DFT results

Calculations on ScNb₂O₆ (P2₁/c) with DFT (r2SCAN) yield a volumetric mass density of 5.08 g/cc, a ΔE vs. competing phases of 45 meV atom⁻¹, a cohesive energy Ec of 6.88 eV/atom and a N(EF) of 0.33 per eV per atom.

With r2SCAN+rVV10, we obtain for BaCdF4 (I41/amd) a volumetric mass density of 5.66 g/cc, a ΔE vs. competing phases of 70 meV atom⁻¹ and a cohesive energy Ec of 4.49 eV/atom.

With DFT (r2SCAN), we obtain for SrCuGe (P-6m2) a volumetric mass density of 5.31 g/cc, a ΔE vs. competing phases of 21 meV atom⁻¹, a cohesive energy Ec of 3.65 eV/atom and a N(EF) of 0.59 per eV per atom.

Calculations on KLiTiF₆ (P312) with DFT (r2SCAN) yield a volumetric mass density of 2.60 g/cc, a ΔE vs. competing phases of 8 meV atom⁻¹ and a cohesive energy Ec of 4.89 eV/atom.

Calculations on 1T-niobium(IV) selenide with r2SCAN+rVV10 yield a volumetric mass density of 6.30 g/cc, a ΔE vs. competing phases of 47 meV atom⁻¹, a cohesive energy Ec of 5.02 eV/atom and a N(EF) of 0.60 per eV per atom. As measured, NbSe2 (hexagonal, P63/mmc) has a density of 6.3 g/cm³ (298 K).

Calculations on K₄IrO₄ (C2/m) with DFT (r2SCAN) yield a volumetric mass density of 4.02 g/cc, a ΔE vs. competing phases of -93 meV atom⁻¹ and a cohesive energy Ec of 3.83 eV/atom.

Calculations on Ag₂ZnSiO₄ (Pc) with r2SCAN+rVV10 yield a volumetric mass density of 6.06 g/cc, a ΔE vs. competing phases of 10 meV atom⁻¹ and a cohesive energy Ec of 4.66 eV/atom.

With DFT (r2SCAN), we obtain for Nd₃BiO₆ (R3̄) a volumetric mass density of 7.10 g/cc and a ΔE vs. competing phases of 58 meV atom⁻¹.

Calculations on KNi₂In₉ (P6/mmm) with DFT (PBEsol) yield a volumetric mass density of 7.01 g/cc, a ΔE vs. competing phases of 7 meV atom⁻¹ and a N(EF) of 0.33 per eV per atom.

Calculations on ReIr₃ (P6₃/mmc) with DFT (r2SCAN) yield a volumetric mass density of 22.24 g/cc, a ΔE vs. competing phases of 53 meV atom⁻¹, a cohesive energy Ec of 7.31 eV/atom and a N(EF) of 0.85 per eV per atom.

With DFT (r2SCAN), we obtain for BaAu₃Zn₂ (Cmcm) a volumetric mass density of 10.95 g/cc, a ΔE vs. competing phases of -25 meV atom⁻¹, a cohesive energy Ec of 3.10 eV/atom and a N(EF) of 0.36 per eV per atom.

With DFT (r2SCAN), we obtain for TaVO4 (I41md) a volumetric mass density of 7.41 g/cc, a ΔE vs. competing phases of -38 meV atom⁻¹ and a cohesive energy Ec of 6.92 eV/atom.

With hybrid DFT (HSE06), we obtain for Bi₈Te₃ (R3̄m) a volumetric mass density of 8.89 g/cc and a ΔE vs. competing phases of 7 meV atom⁻¹.

With DFT (r2SCAN), we obtain for Lu₃B₅O₁₂ (Pmna) a volumetric mass density of 7.08 g/cc, a ΔE vs. competing phases of 0 meV atom⁻¹ and a cohesive energy Ec of 7.05 eV/atom.

Calculations on Sc₅Bi₄Te (I4/m) with rev-vdW-DF2 yield a volumetric mass density of 7.46 g/cc, a ΔE vs. competing phases of 4 meV atom⁻¹ and a N(EF) of 0.32 per eV per atom.

Calculations on La3Cu3Bi4 (I-43d) with DFT (r2SCAN) yield a volumetric mass density of 9.35 g/cc, a ΔE vs. competing phases of 22 meV atom⁻¹ and a cohesive energy Ec of 4.03 eV/atom.